DFT results

- AcRhF7 (P21): DFT (r2SCAN) mean Bader charge (Rh) 2.08 e, mean Bader charge (Ac) 2.55 e, mean Bader charge (F) -0.66 e
- Cu2RuZr3 (P-3m1, trigonal): DFT (r2SCAN) mean Bader charge (Zr) 1.39 e, mean Bader charge (Ru) -2.02 e, mean Bader charge (Cu) -1.08 e
- CCuFeLa2 (P4/mmm, tetragonal): DFT (r2SCAN) mean Bader charge (La) 1.41 e, mean Bader charge (Fe) -0.02 e, mean Bader charge (Cu) -1.10 e, mean Bader charge (C) -1.70 e
- Ba2O5U (C2/c, monoclinic): DFT (r2SCAN) mean Bader charge (Ba) 1.59 e, mean Bader charge (U) 2.95 e, mean Bader charge (O) -1.23 e
- BaGa4O7 (Pmn21, orthorhombic): DFT (r2SCAN) mean Bader charge (Ba) 1.70 e, mean Bader charge (Ga) 1.91 e, mean Bader charge (O) -1.34 e
- Ge5Pt2 (C2/c, monoclinic): DFT (r2SCAN) mean Bader charge (Pt) -0.97 e, mean Bader charge (Ge) 0.39 e
- Au2Bi6NiPd (P21/c, monoclinic): r2SCAN+rVV10 mean Bader charge (Ni) -0.30 e, mean Bader charge (Pd) -0.39 e, mean Bader charge (Au) -0.60 e, mean Bader charge (Bi) 0.32 e
- Fr3Mn2O8 (R-3m, rhombohedral): r2SCAN+U mean Bader charge (Fr) 0.93 e, mean Bader charge (Mn) 2.03 e, mean Bader charge (O) -0.86 e
- O8RbV3 (P21/m, monoclinic): DFT (r2SCAN) mean Bader charge (Rb) 0.92 e, mean Bader charge (V) 2.29 e, mean Bader charge (O) -0.97 e
- CuInY (P-62m, hexagonal): DFT (r2SCAN) mean Bader charge (Y) 1.61 e, mean Bader charge (Cu) -1.08 e, mean Bader charge (In) -0.53 e
- MgO4Ti2 (P21, monoclinic): r2SCAN+U mean Bader charge (Mg) 1.76 e, mean Bader charge (Ti) 2.00 e, mean Bader charge (O) -1.44 e
- GeMg5Pt4 (P4/mmm, tetragonal): DFT (r2SCAN) mean Bader charge (Mg) 1.62 e, mean Bader charge (Pt) -1.73 e, mean Bader charge (Ge) -1.19 e
- Ru2BrCl5 (Pmmn): r2SCAN+rVV10 mean Bader charge (Ru) 1.08 e, mean Bader charge (Br) -0.23 e, mean Bader charge (Cl) -0.39 e
- Ni4Y3 (Cmcm, orthorhombic): DFT (r2SCAN) mean Bader charge (Y) 1.49 e, mean Bader charge (Ni) -1.12 e
- IrTi3Zr2 (P63/mmc, hexagonal): DFT (r2SCAN) mean Bader charge (Zr) 0.76 e, mean Bader charge (Ti) 0.45 e, mean Bader charge (Ir) -2.87 e
- CoNi2Pt3 (Cmmm, orthorhombic): DFT (r2SCAN) mean Bader charge (Co) 0.62 e, mean Bader charge (Ni) 0.40 e, mean Bader charge (Pt) -0.47 e
- C16H12F4N2 (P21/c): r2SCAN+rVV10 mean Bader charge (C) 0.28 e, mean Bader charge (H) 0.07 e, mean Bader charge (N) -1.23 e, mean Bader charge (F) -0.69 e
- LuNi2 Laves phase (Fd-3m, cubic): DFT (r2SCAN) mean Bader charge (Lu) 1.43 e, mean Bader charge (Ni) -0.72 e
- C3Ce2Mo2 (C2/m, monoclinic): DFT (r2SCAN) mean Bader charge (Ce) 1.48 e, mean Bader charge (Mo) 0.91 e, mean Bader charge (C) -1.59 e
- Mg3PtGa3Si2 (P-62m): DFT (r2SCAN) mean Bader charge (Mg) 1.62 e, mean Bader charge (Pt) -1.98 e, mean Bader charge (Ga) 0.12 e, mean Bader charge (Si) -1.63 e
- AuC2NiV4 (P-6m2, hexagonal): DFT (r2SCAN) mean Bader charge (V) 1.29 e, mean Bader charge (Ni) -0.77 e, mean Bader charge (Au) -0.83 e, mean Bader charge (C) -1.79 e
- F6In2MgV (Fm-3m, cubic): r2SCAN+U mean Bader charge (Mg) 1.80 e, mean Bader charge (In) 0.94 e, mean Bader charge (V) 1.63 e, mean Bader charge (F) -0.88 e
- Ag3Ca5 (P63/mcm, hexagonal): DFT (r2SCAN) mean Bader charge (Ca) 1.23 e, mean Bader charge (Ag) -2.05 e
- BaMo2NiO8 (R-3, rhombohedral): r2SCAN+U mean Bader charge (Ba) 1.68 e, mean Bader charge (Ni) 1.43 e, mean Bader charge (Mo) 2.72 e, mean Bader charge (O) -1.07 e
- Ni2Pt2RhW (Pmc21, orthorhombic): DFT (r2SCAN) mean Bader charge (W) 1.13 e, mean Bader charge (Ni) 0.10 e, mean Bader charge (Rh) -0.44 e, mean Bader charge (Pt) -0.45 e
- AsRuSe (P21/c, monoclinic): DFT (r2SCAN) mean Bader charge (Ru) 0.22 e, mean Bader charge (As) 0.07 e, mean Bader charge (Se) -0.29 e
- PdRh8 (I4/mmm, tetragonal): DFT (r2SCAN) mean Bader charge (Rh) 0.01 e, mean Bader charge (Pd) -0.11 e
- YNi2SbO6 (R3): r2SCAN+U mean Bader charge (Y) 2.27 e, mean Bader charge (Ni) 1.31 e, mean Bader charge (Sb) 3.03 e, mean Bader charge (O) -1.32 e
- As2GaLiRb2 (Ibam, orthorhombic): r2SCAN+rVV10 mean Bader charge (Rb) 0.72 e, mean Bader charge (Li) 0.87 e, mean Bader charge (Ga) 0.62 e, mean Bader charge (As) -1.47 e
- Ag4Al2Y (I4/mmm, tetragonal): DFT (r2SCAN) mean Bader charge (Y) 1.73 e, mean Bader charge (Ag) -0.83 e, mean Bader charge (Al) 0.79 e
- AgY3Zn (Cmcm, orthorhombic): DFT (r2SCAN) mean Bader charge (Y) 1.17 e, mean Bader charge (Ag) -1.79 e, mean Bader charge (Zn) -1.58 e
- Y3Ag3Ga8 (Immm): DFT (r2SCAN) mean Bader charge (Y) 1.62 e, mean Bader charge (Ag) -0.45 e, mean Bader charge (Ga) -0.44 e